Calculations on an O atom (bonded to 1 In, 1 Ga and 2 Zn; 3.89 Å from the defect) at interstitial H (charge +1; as a hydroxyl; nearest metals Zn at 2.3 Å, In at 2.5 Å, Zn at 2.8 Å, In at 2.9 Å and Zn at 3.1 Å) in amorphous InGaZnO4 quenched at 270 K/ps with HSE06 on r²SCAN geometries (remark: such values missed their lab check; a learned potential made the glass; the sign means little, as η is near 1) yield a ¹⁷O C_Q of -2.32 MHz.